Computed values

According to DFT (PBEsol), KNa2AsO4 (space group I-42m, no. 121) has a formation energy of -1.77 eV per atom.
According to hybrid DFT (HSE06), TaS (space group I41md) has a computed band gap of 0.00 eV.
According to rVV10, C4H12Al2B12Cl12 (space group P2_1/c, no. 14) (at p = 2 GPa) has a computed smallest direct gap of 3.044 eV.
At the hybrid DFT (HSE06) level, Cd3PCl3 (space group Pm, no. 6) (in the Cd3AsCl3 lattice) shows an elastic Debye temperature of 164.1 K.
At the EAM (force field) level, Ta7W (space group R-3m, no. 166) (remark: without LO-TO splitting) shows a highest zone-center phonon frequency of 153 cm⁻¹.
According to DFT (PBEsol), Li5HCl4 (space group I4/mmm, no. 139) (under uniaxial strain of -1% in the [110] direction) has a volume of 15.0 Å³ per atom.
At the hybrid DFT (HSE06) level, CaPt2AlSn (space group P4/nmm, no. 129) shows a computed band gap of 0.00 eV.
According to MGGAC, LaYAg3Zn (space group Cm, no. 8) ((100) biaxial strain, ε = +2%) has a density of states within about 0.2 eV of the Fermi level of 0.757 states/eV per atom.
At the DFT (PBEsol) level, Al4TaC5 (space group I4/m) shows a density of states within about 0.2 eV of the Fermi level of 0.487 states/eV per atom.
At the PET-OMat-S (machine-learned potential) level, FeIrPt6 (space group I4/mmm, no. 139) ((001) biaxial strain, ε = +1%) shows a volume of 15.2 Å³ per atom.
At the mTASK level, C2N2O (space group Cmce, no. 64) shows a mean electron effective mass of 1.51 electron masses.
At the DFT (PBEsol) level, TbPtAs (space group F-43m, no. 216) (remark: without LO-TO splitting) shows a highest zone-center phonon frequency of 161 cm⁻¹.
At the DFT (PBEsol) level, beta-NaFeO2-type MgSiN2 (under uniaxial strain of +1.6% in the [001] direction) shows a volume of 10.8 Å³ per atom.
According to DFT (PBEsol), TaCo2Pd (space group Pmmn) has a density of states within about 0.2 eV of the Fermi level of 0.951 states/eV per atom, a spin polarisation near the Fermi level of -46.09 % and a largest spin moment on one atom of 0.477 μB.
At the hybrid DFT (HSE06) level, Hg2Mn2SeTe3 (space group P3m1, no. 156) (in the Hg2Zn2SeTe3 lattice) shows a largest spin moment on one atom of 4.507 μB.
At the r2SCAN+SOC level, RuIrCu2Al2 (space group Fmm2, no. 42) shows a formation energy of -0.09 eV per atom.